ZrSi5N8 (space group R-3m, no. 166) | DFT-PBE | bulk modulus K 239 GPa
ordered Hf0.25Ti0.75O2 (space group Cm, no. 8), biaxially strained by -2.4% in the (001) plane | PET-MAD-S 1.6+D3(BJ) (machine-learned potential) | elastic strain energy 15.72 meV per atom | average in-plane normal stress (+ tensile, − compressive) -8.479 GPa
GaInO3 (space group Cm, no. 8), uniaxially strained by -2% along [010] | PET-MAD-S 1.6 (machine-learned potential) | elastic strain energy 3.615 meV per atom | uniaxial stress (tension positive) -4.859 GPa
CoNiSi4 (space group P4/mmm), -1% uniaxial strain along [001] | DFT-PBE | average Poisson strain 0.395 %